Within HSE06 (free layers: 2, k points: 12, layers: 4), O* on the Tc(0001)-supported Mo monolayer is found to have an O adsorption energy at 1/4 ML coverage of -4.58 eV and a work function at 1/4 ML relative to the clean surface of -0.11 eV.
Within the mean of r2SCAN and BEEF-vdW, oxygen on the Pt(111)-supported Pd monolayer following 10 L O₂ exposure at 450 K (remark: a saddle wasn't confirmed) is found to have a differential O adsorption energy at the final coverage of -1.26 eV and a mean adsorption energy of oxygen of -1.25 eV.